Computed values

ZrO2, tetragonal, S.G. P42/nmc, 6.25% of cation sites occupied by Si, clamped to the polar phase's (111) plane at +1% biaxial strain, in its own lowest orientation, one quasi-random Zr30Si2O64 cell by GGA-PBEsol (remark: the same calculation in r2SCAN+rVV10 missed its lab check; the tetragonal cell is distorted, and is tetragonal only on average) → mean static relative permittivity at constant strain 34.8, out-of-plane static permittivity at fixed strain, fourfold axis about 55° from the film normal 31.7, lowest eigenvalue of the clamped static dielectric tensor 23.1, median principal value of the static relative permittivity tensor, constant strain 38.0, maximum principal static dielectric constant, strain-clamped 43.4
tetragonal (P42/nmc) ZrO2 with Sr on 3.12% of the cation sites and compensating vacancies on 1.56% of the O sites, clamped to the polar phase's (001) plane at 0% biaxial strain, in its own lowest orientation, one quasi-random Zr31SrO63 cell by r2SCAN+rVV10 (remark: this method missed its lab check; functionals disagree widely) → mean static relative permittivity at constant strain 64.1, ε⊥ at constant strain (4-fold axis in-plane) 87.6, lowest eigenvalue of the clamped static dielectric tensor 20.7, median principal value of the static relative permittivity tensor, constant strain 62.7, maximum principal static dielectric constant, strain-clamped 108.7
monoclinic ZrO2 (P21/c), 6.25% Ce on cation sites, with adjacent dopant planes stacked along the polar phase's c axis, stress-free, Zr30Ce2O64 cell by r2SCAN+rVV10 → mean static relative permittivity at constant strain 20.7, lowest eigenvalue of the clamped static dielectric tensor 17.0, median principal value of the static relative permittivity tensor, constant strain 21.7, maximum principal static dielectric constant, strain-clamped 23.3
monoclinic (P21/c) Hf0.5Zr0.5O2 with Sr on 6.25% of the cation sites and compensating vacancies on 3.12% of the O sites, clamped to the polar phase's (001) plane at 0% biaxial strain, in its own lowest orientation, one quasi-random Hf15Zr15Sr2O62 cell by GGA-PBEsol (remark: not checked against measurements) → mean static relative permittivity at constant strain 19.5, static ε^S33 in the film frame, long axis along the normal and twofold axis in the plane 16.6, direction-averaged optical permittivity 5.03, lowest eigenvalue of the clamped static dielectric tensor 16.3, median principal value of the static relative permittivity tensor, constant strain 21.0, maximum principal static dielectric constant, strain-clamped 21.1